DFT results

[r2SCAN] a-InGaZnO4 at a low density of 5.24 g/cm³, O atom (bonded to 1 In, 1 Ga and 1 Zn; 3.77 Å from the defect) at interstitial H (charge -1; as a hydroxyl; nearest metals Zn at 2.5 Å, In at 2.5 Å, In at 2.6 Å, Zn at 2.6 Å and In at 3.6 Å) (remark: such values missed their lab check; a learned potential made the glass; metals trap two of the electrons, and in HSE06 such forms are almost never as stable as charge +1; includes a lasting rearrangement of the glass): quadrupole coupling C_Q of ¹⁷O = 4.21 MHz, field-gradient asymmetry η = 0.37